Computed values

formula  case  functional  remark  min E_seg vs. substitutional solute in bulk Al (E_seg < 0: segregation favored) [eV]
Zr in fcc Al at the Σ = 11 symmetric tilt boundary, GB plane (113), rotation axis [1-10]  1 solute atom per 0.93 nm²  r2SCAN  this method missed its lab check; may depend on the cell's size  -0.33